formula, symmetry, system, theory, remark, surface energy σ [J/m²]
Sr-Ag-Zn compound SrAg2Zn, #160, "(11-20) face, 6.8 Å film", SevenNet-l3i5 (machine-learned potential), "doubtful: the cells may differ in a second way, such as a distortion that only some of them made, so their differences needn't come from the stated change", 0.53
CuZnOS, #156, "(11-20) face, 5.0 Å film", PBEsol, -, 0.70
Nb2WMo8, C2/m, "(001) surface, 13.6 Å film", r2SCAN+rVV10, -, 3.67
Ti-Mo-Cu compound Ti2MoCu, #225, "(110) face, 8.7 Å film", HSE06, doubtful: it includes the strain energy of another functional's geometry, 2.24
low-temperature triclinic iridium ditelluride, -, "(100) face, 9.1 Å film", HSE06, doubtful: it includes the strain energy of another functional's geometry, 0.88
copper indium aluminum telluride Cu2InAlTe4, #82, "(100) face, 9.1 Å film", r2SCAN+D4, -, 0.74
Pd-Sn compound PdSn, #194, "(10-10) face, 10.6 Å film", PBEsol, -, 1.06
Ti-Cr-Rh compound Ti2CrRh, #123, "(110) face, 4.2 Å film", r²SCAN, -, 2.42
Ti-Pd-Ga-Bi compound Ti2Pd2GaBi, #122, "(110) face, 4.3 Å film", optB88-vdW, doubtful: it includes the strain energy of another functional's geometry, 1.28
monoclinic tungsten diphosphide, -, "(100) face, 11.1 Å film", r2SCAN+SOC, doubtful: it includes the strain energy of another functional's geometry, 1.62
lanthanum indium telluride La4InTe3, #139, "(100) face, 12.8 Å film", HSE06, doubtful: it includes the strain energy of another functional's geometry, 0.49
calcium mercury iodide CaHgI2, #166, "(11-20) face, 6.6 Å film", r²SCAN, -, 0.23
La-Pd-Ni-Cu compound La2PdNiCu, #11, "(010) face, 8.3 Å film", PET-OMat-S (machine-learned potential), -, 0.95
SrZrPd2, P4/mmm, "(110) surface, 4.8 Å film", HSE06, doubtful: it includes the strain energy of another functional's geometry, 0.82
lanthanum platinum germanide LaPt2Ge, #62, "(100) face, 3.8 Å film", r²SCAN, -, 1.16
Ti-Ta-Sn compound Ti2TaSn, #123, "(110) face, 7.2 Å film", r²SCAN, -, 1.73
In2PBi, I-42d, "(110) surface, 6.7 Å film", r2SCAN+SOC, -, 0.49
Sr-Mg-Ag compound Sr6MgAg, #139, "(100) face, 14.3 Å film", HSE06, doubtful: it includes the strain energy of another functional's geometry, 0.37
orthorhombic AISe, -, "(100) face, 14.6 Å film", HSE06, -, 0.30
titanium chromium nitride Ti3Cr2N5, #71, "(001) face, 21.9 Å film", PET-OMat-S (machine-learned potential), -, 2.28
ScSbTe3, #62, "(010) face, 4.2 Å film", PET-OMat-S (machine-learned potential), -, 0.23
Ca-Ni-Sn compound CaNi4Sn6, #121, "(001) face, 14.0 Å film", r²SCAN, -, 0.44
Ta-Ru-Au compound TaRuAu, #107, "(110) face, 11.7 Å film", LAK, doubtful: it includes the strain energy of another functional's geometry, 1.72
Sc-Ir-Co-In compound ScIrCoIn, #216, "(110) face, 8.9 Å film", PET-OMat-S (machine-learned potential), -, 1.44